formula	symmetry	system	functional	CIELAB red–green component	color coordinate b*	chroma √(a*² + b*²)	solar absorptance of a flat surface [%]	visible light transmission (VLT) at 10 nm film thickness [%]	energy width of the hyperbolic regime [eV]
K8Na6Cu30Au15	P4/mmm	wavelength: 633, thickness: 10	r2SCAN	-1	-12	12	45	37	0.00